Simulation summary

At the vdW-DF3-opt2 level, HfSc₂Mg (P4/mmm) shows a volume of 22.7 Å³ per atom.
At the r2SCAN+D3(BJ) level, thortveitite-type In₂Ge₂O₇ shows a lowest optical phonon at the zone centre (negative if imaginary) of -31.54 cm⁻¹, a mean electronic relative permittivity of 3.573 and a long-wavelength refractive index (mean over directions) of 1.890.
According to DFT-PBEsol, ordered Ga₀.₂₅Al₀.₇₅N (R3m) has a volume of 10.7 Å³ per atom.
At the SevenNet-0 (machine-learned potential) level, GaNiO₃ (P6₃/mmc) (under biaxial strain of -1% in the (112̄0) plane) shows a lowest optical phonon at the zone centre (negative if imaginary) of 63.72 cm⁻¹.
According to DFT (LDA), AuFe₂C (C2/m) has a net magnetic moment of 0.84 μB per atom.
At the DFT-PBEsol level, AgNa₂LiI₄ (I4̄2m) shows a volume of 37.7 Å³ per atom.
According to MS-B86bl, Co₂LuGe₂ (I4/mmm) (-1.5% uniaxial strain parallel to [001]) has a density of states within about 0.2 eV of the Fermi level of 0.473 states/eV per atom.
According to SCAN0, W2Mo2S7Se (P3m1) (+1.5% biaxial strain in the (0001) plane) has a calculated smallest direct gap of 2.445 eV.
At the DFT-PBEsol level, Cs3Au2Cl (Immm) shows a formation energy of -0.74 eV per atom.
According to rVV10+U, Al₂ZnNiSr (I4mm) has a density of states within about 0.2 eV of the Fermi level of 0.625 states/eV per atom.
At the DFT-HSE06 level, Al₂Cu₃Ir (Cmmm) shows a density of states within about 0.2 eV of the Fermi level of 0.340 states/eV per atom, a shear modulus (Hill average) of 57.93 GPa, a Young's modulus (Hill average) of 153.9 GPa, a Poisson's ratio (Hill average) of 0.328, a longitudinal speed of sound in a polycrystal of 4.962 km/s and a transverse speed of sound in a polycrystal of 2.508 km/s.
At the r2SCAN+D3(BJ) level, NiSe₂ (P3̄m1) (under biaxial strain of +2.4% in the (0001) plane) shows a lattice constant a of 3.626 Å, a lattice constant c of 4.818 Å, a density of 6.557 g/cm³, a mean distance to the nearest neighbour of 2.406 Å, a shortest distance from Ni to its first shell of neighbours of 2.406 Å and a longest distance from Ni to its first shell of neighbours of 2.406 Å. Experimentally, unstrained NiSe2 (pyrite, Pa-3) has a density of 6.72 g/cm³ (powder, 298 K, pycnometry).